DFT results

At the rev-vdW-DF2 level, SiH(CH3)2/Co(0001) (remark: this method missed its lab check) shows an E_form (ref. CH4(g), SiH4(g), H2(g)) of -0.99 eV.

According to r2SCAN+rVV10, Mg-substituted Pbca Hf0.5Zr0.5O2 (antipolar orthorhombic), Mg/(all cations) = 3.12%, compensating O vacancy site fraction = 1.56% (clamped to the polar phase's (111) plane at +2% biaxial strain, in its own lowest orientation, one quasi-random Zr16Hf15MgO63 cell) has a cell volume normalised by the number of cation sites of 34.21 Å³ and an average in-plane stress (positive = tensile, negative = compressive) of 8.3 GPa.

According to HSE06 on r2SCAN+rVV10 geometries, a (001) superlattice of rock-salt MgO and BeO (4 and 2 cation planes in turn, stress-free) (remark: not checked against measurements; the rock-salt cell is probably only metastable) has a ΔE vs. 0.667 rocksalt MgO + 0.333 wurtzite BeO of 263.0 meV per formula unit.

At the RPBE//r2SCAN+rVV10 level, the etch step SF6(g) → 3 F (each on 2 Ag) + SF3 (near the surface, with no covalent bond to it), where the SF3 is held as a cation (SF6 breaking its S-F bond) on bare Ag(111) (1.15 nm² cell) (remark: not checked against measurements; a structure isn't fully relaxed) shows a forward activation barrier starting from the adsorbed reactant of 0.41 eV, a saddle-point energy relative to the separated reactants of 0.58 eV, an Eb,rev of 1.33 eV and an overall activation energy, taken as the largest climb from any state to a later one of 0.58 eV.